Calculated properties

## Si-I, substitutional manganese, S = 1 center with charge +1, pseudo-T$_{d}$ symmetry
HSE06 results
remark: may be spin-contaminated
spin population summed over all Mn atoms: 4.03 electrons
spin population summed over all Si atoms: -2.03 electrons